Simulation summary

## Cd2SnGeAs4 (I-4)
PET-OMat-S (machine-learned potential) results
formation energy per atom: -0.10 eV/atom

## As2 Ge2 O1 (No. 36)
LDA results
formation energy per atom: -0.42 eV/atom

## B6 Hf2 Si1 (No. 191)
LDA+SOC results
formation energy per atom: -0.44 eV/atom

## Mo1 Nb2 Pd1 (No. 123)
RPA@r²SCAN results
formation energy per atom: -0.16 eV/atom

## H6 Os1 Th1 (No. 166)
HSE06 results
remark: doubtful: it includes the strain energy of another functional's geometry
formation energy per atom: -0.49 eV/atom

## Al1 Pd2 Pt1 (No. 123)
PET-OMat-S (machine-learned potential) results
formation energy per atom: -0.58 eV/atom

## Mg3 Nb2 O8 (No. 12)
SCAN results
remark: doubtful: it includes the strain energy of another functional's geometry
formation energy per atom: -2.93 eV/atom

## S1 Y4 (No. 166)
r²SCAN+SOC results
formation energy per atom: -0.88 eV/atom